the aqueous cleavage of the Si-Si bond of Si(OH)3-SiH3 (a cluster model of silicon) by HF2⁻, 6 further explicit waters, etchant at 1 mol/L, associative path
functional: ωB97M-V/SMD//B3LYP-D4
remark: this method missed its lab check
Δ‡G at 25 °C (greatest increase from the reactants or any preceding local minimum): 63.4 kJ/mol
log10(k_Eyring/s⁻¹) per bond at 25 °C with 1 mol/L etchant: 1.7
per-bond log_10(k_TST/L mol⁻¹ s⁻¹) at 25 °C in the dilute limit: 1.7

Ir(111) with adsorbed P2
functional: r2SCAN+rVV10//rev-vdW-DF2
remark: the same calculation in rev-vdW-DF2 missed its lab check
formation energy relative to PH3(g) and H2(g): -3.80 eV

gas-phase reaction S(NEt2)2 → SH(NEt2) + EtN=CHMe
functional: transition-state theory on r2SCAN-D4//PBE0-D3(BJ)
remark: not checked against measurements
log10[k∞(200 °C)/s⁻¹]: -5.8
log10[k∞(300 °C)/s⁻¹]: -2.5
log10[k∞(400 °C)/s⁻¹]: -0.1

rutile TiO2 [#136], substitutional iron impurity at the titanium site, charge +2, spin 2, about Cs symmetry, nucleus: Fe with 6 O at 1.76 to 1.91 Å, part of the defect and with the most spin
functional: r2SCAN on HSE06 geometries
remark: transition-metal guests' couplings missed their lab check; the orbital term is left out, and may be large
isotropic hyperfine constant a of iron-57: -10.5 MHz
axial component T of the ⁵⁷Fe hyperfine tensor (A∥ = a_iso + 2T): -0.69 MHz

clean MgO(100) surface, Si atom (in C3H9Si; bonded to 3 C, and to O of the surface) of the adsorbed product of the step SiMe3(NMe2) → SiMe3* + NMe2*, at a coverage of 0.71/nm²
functional: PBEsol ΔSCF on r2SCAN+rVV10 geometries
remark: not checked against measurements; the product may have lower forms
Si 2p3/2 core-level shift (CLS) referenced to Si with one N and 3 C neighbors in the free SiMe3(NMe2) molecule: -0.59 eV

polar dissociation of gaseous TaCl4(NSi2H6) under electron impact (negative ion: TaCl4⁻, positive ion: rearranged NSi2H6⁺)
functional: B2GP-PLYP-D3(BJ)//ωB97X-D3(BJ)
remark: not checked against measurements; a ground state's spin is unsure
thermochemical threshold at 0 K: 8.18 eV

Si(100)-(2×1), with one Cl on each dimer atom, etch step (*Ge)2(*GeCl)SiCl + HCl(g) → (*Ge)2SiCl2 + *GeHCl (HCl breaking the Si-Ge dimer bond; Ge in place of three of the site's Si neighbours), 1.18 nm² cell
functional: transition-state theory on RPBE//r2SCAN+rVV10
remark: r2SCAN+rVV10 missed its lab check on barriers
log10 r (r in s⁻¹ per free site) from the gas phase at 1 Torr, 25 °C: -36.3
log10 r (r in s⁻¹ per free site) from the gas phase at 1 Torr, 250 °C: -19.6
log10 r (r in s⁻¹ per free site) from the gas phase at 1 Torr, 600 °C: -10.6

bare cubic TaN(100), distorted, reaction Ru(dmpd)2 → C14H21Ru* + H* (by C-H scission, on the surface's metal atoms; Ru(dmpd)2 = bis(2,4-dimethylpentadienyl)ruthenium), 1.54 nm² cell
functional: r2SCAN+rVV10
remark: its electronic state is in doubt; other bonds change too; the ideal slab's distortion is peculiar to this cell
dTS(C–H) of the bond cleaved in the reaction: 1.51 Å
lower bound on ν_imag of the transition state: 912 cm^-1
zero-point vibrational energy (ZPVE) correction to the transition-state energy vs separated reactants: -0.25 eV

ZrO2 (polar orthorhombic Pca2₁) doped with Mg on 3.12% of the cation sublattice and charge-balanced by vacancies on 1.56% of O sites, +2% biaxially strained (111) film, disorder represented by a single Zr31MgO63 SQS, concerted polarization flip, polar and spacer layers exchanging roles
functional: r2SCAN+rVV10
remark: this method missed its lab check; real films switch at far lower fields
intrinsic coercive field for forward switching, from the steepest slope of the energy path: 6.3 MV/cm
intrinsic switching field from the maximum slope of the energy path, backward: 5.3 MV/cm

gaseous RhBr2⁺, triplet, cation of: rhodium dibromide
functional: r2SCAN-D4//ωB97X-D3(BJ)
remark: a ground state's spin is unsure
relative electronic energy of the quintet state (triplet = 0): -0.16 eV

OH- and H-passivated Ge(100)-2×1 (one of each per dimer, OH lining one side of the row and H the other), adsorbed product of the step O-H* + BCl3 → O-BCl2* + HCl, at a coverage of 0.78/nm²
functional: r2SCAN on r2SCAN+rVV10 geometries
remark: the product may have lower forms
adsorbate-induced VL shift vs. the surface before adsorption: 0.35 eV

gaseous PhNO2, name: nitrobenzene
functional: ωB97M-V//ωB97X-D3(BJ)
VIE: 10.02 eV
adiabatic IP: 9.77 eV
EA (adiabatic): 1.06 eV